With r²SCAN+D4, we obtain for cubic Y4As3 (I-43d, cubic) (remark: the magnetic order is undecided) a largest atomic moment of 0.21 μB, a magnetisation of 0.14 T, a size of the spin polarisation at Fermi level of 26 % and a lead of parallel spins over the best other order of 4 meV per magnetic atom.
With r²SCAN+rVV10, we obtain for vacancy-ordered double perovskite Cs2WCl6 (Fm-3m, cubic) (remark: the magnetic order is undecided) a largest atomic moment of 1.18 μB, a magnetisation of 0.00 T and a lead of parallel spins over the best other order of -1 meV per magnetic atom.
Calculations on cubic Ca6Mg2N (Fm-3m, cubic) with r2SCAN (remark: the magnetic order is undecided) yield a largest atomic moment of 0.02 μB, a magnetisation of 0.04 T and a size of the spin polarisation at Fermi level of 17 %.
With r²SCAN+U, we obtain for orthorhombic LiV4O10 (Pmn2_1, orthorhombic) a largest atomic moment of 0.64 μB, a magnetisation of 0.00 T and a lead of parallel spins over the best other order of -9 meV per magnetic atom.
Calculations on Mg2TiIn4 (Cmmm) with r2SCAN yield a largest atomic moment of 0.94 μB, a magnetisation of 0.00 T, a size of the spin polarisation at Fermi level of 0.00 % and a lead of parallel spins over the best other order of -16 meV per magnetic atom.
With r2SCAN, we obtain for hexagonal MnRuAs (P-62m, hexagonal) a largest atomic moment of 3.90 μB, a size of the spin polarisation at Fermi level of 50 % and a lead of parallel spins over the best other order of 37 meV per magnetic atom.
With r2SCAN, we obtain for tetragonal FeSb2O6 (P4_2/mnm, tetragonal) (remark: the magnetic order is undecided) a largest atomic moment of 3.54 μB, a magnetisation of 0.47 T, a size of the spin polarisation at Fermi level of 85 % and a lead of parallel spins over the best other order of 3 meV per magnetic atom.
With r²SCAN+U, we obtain for rhombohedral Mg3MnO4 (R-3m, rhombohedral) a largest atomic moment of 4.23 μB, a magnetisation of 0.00 T and a lead of parallel spins over the best other order of -52 meV per magnetic atom.